DFT results

| Formula | Space group | Case | Theory | Remark | Result |
|---|---|---|---|---|---|
| intermetallic Ba2AgIn2 | C2/m, No. 12 | (010) surface plane, 5.2 Å slab | HISS | - | work function 2.44 eV |
| intermetallic Cu3In | P63/mmc, No. 194 | - | DFT-PBEsol | - | density of states within about 0.4 eV of the Fermi level 0.306 states/eV per atom |
| LiH3S2 | C2/m | - | rev-vdW-DF2 | doubtful | hole mass (harmonic mean over directions) 1.342 m_e |
| lanthanum nickel oxide (LaNiO3) | R-3c, No. 167 | - | TASK | - | density of states within about 0.4 eV of the Fermi level 0.138 states/eV per atom; spin polarisation near the Fermi level 59.32 %; largest spin moment on one atom 0.976 μB |
| Mg4LaZn8 | C2/m | - | vdW-DF | - | density of states within about 0.4 eV of the Fermi level 0.300 states/eV per atom |
| BaCuSbSe3 | P21/m | - | DFT (r2SCAN) | doubtful | hole mass (harmonic mean over directions) 1.407 m_e |
| intermetallic TiPd5Cu2 | I4/mmm, No. 139 | (100) surface plane, 9.8 Å slab | EAM (force field) | - | surface energy 1.59 J/m² |
| Ti4N2PSb | P-6m2 | neutral Ti-on-Sb antisite, 32-atom cell | DFT (r2SCAN) | - | mean outward shift of the defect site's first shell of neighbours 0.008 Å; largest shift of a host atom 0.058 Å |
| iron silicide (Fe3Si) | P4/mmm, No. 123 | neutral silicon vacancy defect, 32-atom simulation cell | DFT-PBEsol | doubtful | net spin moment of the cell 32.93 μB |
| S1 Se3 Sn1 Zr1 | Pm, No. 6 | nanosheet, 1 monolayer | rev-vdW-DF2 | - | computed smallest direct gap 1.026 eV |
| HgZn3Te4 | Cm | - | Stillinger-Weber (force field) | - | volume 29.6 Å³ per atom |
| intermetallic Ti6Ru7Al16 | Fm-3m, No. 225 | neutral aluminum vacancy defect (13-fold site), 29 atoms per supercell, pure elements as reference | DFT-PBEsol | - | formation energy 2.72 eV |